Simulation summary

Within LAK on r2SCAN geometries, a Ga atom (bonded to 5 O; 2.85 Å from the defect) at an O vacancy holding two H (charge +2; as one H on metal and a hydroxyl; the missing O was bonded to 2 Ga and 2 Zn; nearest metals Ga at 1.8 Å, Ga at 1.9 Å, Zn at 2.6 Å, Zn at 3.4 Å and Zn at 3.6 Å) in low-density a-InGaZnO4 (ρ = 5.24 g/cm³) (remark: such values missed their lab check; a learned potential made the glass; includes a lasting rearrangement of the glass; the sign means little, as η is near 1) is found to have a ⁷¹Ga NMR quadrupolar coupling parameter C_Q of 21.6 MHz.